| compound | case | functional | remark | result |
|---|---|---|---|---|
| wurtzite Al0.83Sc0.17N doped with 4.17% Y on the cation sites | unstressed, disorder represented by a single Al38Sc8Y2N48 quasirandom cell | LDA | the same calculation in r2SCAN+rVV10 missed its lab check | optical permittivity perpendicular to c 5.08; optical permittivity along c 5.29 |
| interstitial O in amorphous In-Ga-Zn oxide (In:Ga:Zn = 1:4:1) | at a site where it rests at charge 0 as a peroxide ion, with O bonded to Ga at 1.92 Å, Ga at 1.95 Å, and O bonded to Ga at 2.03 Å, Zn at 2.06 Å, Fermi level at the conduction band minimum, against ½O2 | HISS | a learned potential made the glass; not checked against measurements, and a related check on crystals missed; one site in one model | formation energy (charge 0) 0.66 eV; formation energy (charge -2) -2.09 eV |